First-principles data

According to r2SCAN ΔSCF on r2SCAN+rVV10 geometries, a Hf atom (in C13H17HfO; bonded to O and 10 C, and to O of the surface) of the adsorbed product of the step O-H* + Hf(MeCp)2Me(OMe) → O-Hf(MeCp)2(OMe)* + CH4 on hydroxylated (-111) surface of monoclinic HfO2 with 2.3 terminal and 2.3 bridging OH groups per nm² (coverage 0.76 × 10¹⁴ cm⁻²) (remark: not checked against measurements; the product may have lower forms; less sure for a transition metal in a compound) has a core-level Hf 4f7/2 binding-energy shift (relative to Hf bonded to O and 11 C in gaseous Hf(MeCp)2Me(OMe)) of 0.59 eV, an initial-state part of the Hf 4f7/2 shift (relative to Hf bonded to O and 11 C in gaseous Hf(MeCp)2Me(OMe)) of 1.50 eV and a final-state (screening) part of the Hf 4f7/2 shift (relative to Hf bonded to O and 11 C in gaseous Hf(MeCp)2Me(OMe)) of -0.91 eV.